DFT results

crystal; method; remark; 0 K dissociation energy [eV]
the gas-phase dissociation GaMe3(CO)⁻ → GaMe2(CO) + CH3⁻; ωB97M-V//ωB97X-D3(BJ); not checked against measurements; 3.35